Simulation summary

* WTiZnO6 [Cm, #8]: LDA theoretical bandgap 2.59 eV
* In3Sc4N7 [C2/m, #12], -1% axial strain in the [010] direction: GGA-PBEsol theoretical bandgap 1.34 eV
* Ge2ZrTiO6 [R3m, #160], -2.4% axial strain in the [0001] direction: GGA-PBE theoretical bandgap 2.36 eV
* tetragonal perovskite Ti2LiLaO6: HSE03 theoretical bandgap 3.20 eV